{"formula": "methylated amorphous SiO2 (a model of SiOCH), with 2.8 Si-CH3 and 1.4 OH per nm², carrying the product of C-H* + RuO4 → C-(RuO4·H)*", "case": "reaction RuO2(OH)(μ-O)* + H2 → (RuO2(OH)(μ-O)·H2)* (with its H-H bond parted), 1.45 nm² cell", "xc": "rev-vdW-DF2//r²SCAN+rVV10", "remark": "not checked against measurements; a higher saddle may lie on the way; a spin crossing wasn't calculated; one patch of a glass that a learned potential made; the path was followed in a higher electronic state; the slab may have a lower form", "activation barrier from the adsorbed state [eV]": 1.31, "transition-state energy relative to the separated reactants [eV]": 1.25}
{"formula": "(110)-oriented silicon in which every top surface atom carries one H atom", "case": "etch step (*Si)(*SiH)2SiH + CF3(g) → (*Si)(*SiH)2Si• + CHF3(g) (CF3• taking H), cell area 1.25 nm²", "xc": "r²SCAN+rVV10", "remark": "this method missed its lab check on barriers; semilocal DFT tends to lower or remove radicals' barriers", "activation energy from the adsorbed state [eV]": 0.07, "transition-state energy relative to the separated reactants [eV]": -0.11, "reverse barrier from the adsorbed products [eV]": 1.19, "overall barrier height (greatest energy of any state above any preceding one, desorption steps included) [eV]": 0.16}